Calculations on N₂H₄* on Mo(110) at an acac precoverage of 2.3 nm⁻² (1.75 nm² cell, acac: acetylacetonate) with r2SCAN+rVV10//rev-vdW-DF2 (remark: the same calculation in rev-vdW-DF2 missed its lab check on clean surfaces; the layer has a lower arrangement that the search missed; the clean surface's cell may differ in width) yield a change in adsorption energy relative to the clean surface (positive = weaker binding) of 0.04 eV. Calculations on CH₃(ads) on Ru(0001) (1.9 CH3C5H4/nm² preadsorbed) (simulation cell of 1.59 nm² in the surface plane) with optB88-vdW//rev-vdW-DF2 (remark: the same calculation in rev-vdW-DF2 missed its lab check on clean surfaces; the clean surface's cell may differ in width) yield a change in adsorption energy relative to the clean surface (positive = weaker binding) of 0.13 eV. With optB88-vdW//rev-vdW-DF2, we obtain for Rh(CH₂CHCH₂)(CO)₂ on H/Rh(211) at an H precoverage of 11.2 atoms/nm² (simulation cell of 1.07 nm² in the surface plane) (remark: the same calculation in rev-vdW-DF2 missed its lab check on clean surfaces; it binds differently on the clean surface) a change in adsorption energy relative to the clean surface (positive = weaker binding) of 1.05 eV. Calculations on SiH₂Cl₂ on Si-terminated NbSi₂(101̄2) with a preadsorbed CH₃ density of 7.8 × 10¹⁴ cm⁻² (simulation cell of 1.53 nm² in the surface plane) with optB88-vdW//rev-vdW-DF2 (remark: the same calculation in rev-vdW-DF2 missed its lab check on clean surfaces; the surface itself rearranges; it may split as it lands; an adsorbed state may be short-lived; may include a further rebuilding of the surface; it binds differently on the clean surface) yield a change in adsorption energy relative to the clean surface (positive = weaker binding) of 0.33 eV.